| compound | symmetry | theory | result | observed |
|---|---|---|---|---|
| ZnSiSb2 | I-42d | r2SCAN and r2SCAN+rVV10 | refractive index for light polarized perpendicular to the c axis 3.754; refractive index n_c (E ∥ c) 3.800 | - |
| In4Se3S | P63mc | r2SCAN and r2SCAN+rVV10 | refractive index for light polarized perpendicular to the c axis 2.665; refractive index n_c (E ∥ c) 2.569 | - |
| Ga2S3 (digallium trisulfide) | Imm2 | r2SCAN meta-GGA | n (E ∥ a) 2.350; n (E ∥ b) 2.361; refractive index n_c (E ∥ c) 2.306 | - |
| Be2Sn2AsP3 | C2 | r2SCAN meta-GGA | refractive index for light polarized at θ = 78° from z and φ = 0° from x 3.125; n (E ∥ b) 3.227; refractive index for light polarized at θ = 12° from z and φ = 180° from x 3.239 | - |
| orthorhombic magnesium germanium nitride | Pna21 | r2SCAN meta-GGA | n (E ∥ a) 2.171; n (E ∥ b) 2.126; refractive index n_c (E ∥ c) 2.166 | - |
| MgZnTe2 | Pmc21 | r2SCAN meta-GGA | n (E ∥ a) 2.494; n (E ∥ b) 2.460; refractive index n_c (E ∥ c) 2.498 | - |
| MgSb2F12 (magnesium hexafluoroantimonate) | C2 | r2SCAN meta-GGA | refractive index for light polarized at θ = 9° from z and φ = 0° from x 1.452; n (E ∥ b) 1.460; refractive index for light polarized at θ = 81° from z and φ = 180° from x 1.460 | - |
| ordered inverse spinel magnesium gallium oxide | P4122 | r2SCAN meta-GGA | refractive index for light polarized perpendicular to the c axis 1.887; refractive index n_c (E ∥ c) 1.887 | MgGa2O4 (spinel, Fd-3m): refractive index = 2 (single crystal, at 300 nm, ellipsometry), refractive index = 1.869 (single crystal, at 800 nm, ellipsometry) |
| KLiBeF4 | P63 | r2SCAN meta-GGA | refractive index for light polarized perpendicular to the c axis 1.338; refractive index n_c (E ∥ c) 1.342 | - |
| Zn3Al2SeS5 | R3 | r2SCAN meta-GGA | refractive index for light polarized perpendicular to the c axis 2.247; refractive index n_c (E ∥ c) 2.259 | - |
| MgInGaTe4 | I-4 | r2SCAN and r2SCAN+rVV10 | refractive index for light polarized perpendicular to the c axis 2.775; refractive index n_c (E ∥ c) 2.807 | - |
| RhSF | P3m1 | r2SCAN meta-GGA | refractive index for light polarized perpendicular to the c axis 3.336; refractive index n_c (E ∥ c) 2.015 | - |